Computed values

Q: What does r²SCAN give for dilute O_C in cubic Zr3V3C (Fd-3m)?
A: The heat of solution ΔH_sol at the solubility limit is -0.69 eV and the relaxation volume ΔV_rel is -4.2 Å³ per solute atom.

Task: estimate the r²SCAN with HSE06 band edges result for Si on Sb's site in Ba2BiSbO6 (C2/m) (in the growth that favours it most).
Answer: formation energy at the VBM for charge state +1 2.36 eV and formation energy at the VBM for charge state -1 3.83 eV

Task: estimate the r²SCAN+rVV10 result for the (001) surface of Sr3Ag4Sb4 (Immm) (ending in half a plane of SrSb2 over Sr).
Answer: outward relaxation of surface Sr atoms relative to the slab center 0.04 Å and outward relaxation of surface Sb atoms relative to the slab center -0.06 Å

Task: estimate the r²SCAN result for a (114)-oriented surface of orthorhombic Ba3Zn4Ge4 (Immm) (terminated by Ge over Ge and BaZn).
Answer: azimuthally averaged tensile surface stress 0.4 N/m